According to GGA-PBEsol, a (11-20)-oriented trigonal Hg1 Mg1 S3 Zn1 surface (space group P3m1) (6.0 Å thick film) has a surface energy σ of 0.44 J m⁻².
At the GGA-PBE level, a (110)-oriented tetragonal Ca1 Li1 Mg2 surface (space group P4/mmm) (10.2 Å thick film) shows a surface energy σ of 0.56 J m⁻².
According to MACE-MPA-0 (machine-learned potential), a (110)-oriented cubic Ba1 Hg1 surface (space group Pm-3m) (8.7 Å thick film) has a surface energy σ of 0.33 J m⁻².
According to GGA-PBEsol, a (10-10)-oriented hexagonal C2 Si1 Zr1 surface (space group P63mc) (11.4 Å thick film) has a surface energy σ of 1.15 J m⁻².
According to SevenNet-0 (machine-learned potential), a (0001)-oriented trigonal Au2 Cu1 surface (space group P-3m1) (6.6 Å thick film) has a surface energy σ of 0.54 J m⁻².
At the rev-vdW-DF2 level, the (010) surface of ScInN2 (space group Pmmn) (9.1 Å film) (remark: doubtful: it includes the strain energy of another functional's geometry) shows a surface energy σ of 1.12 J m⁻².
According to PET-OMat-S (machine-learned potential), the (100) surface of Ni2InSb (space group Pmn21) (7.7 Å film) has a surface energy σ of 1.04 J m⁻².
According to r2SCAN meta-GGA, a (010)-oriented orthorhombic Hf1 Nb1 O8 Ta2 surface (space group Imm2) (10.5 Å thick film) (remark: doubtful: it includes the strain energy of another functional's geometry) has a surface energy σ of 1.03 J m⁻².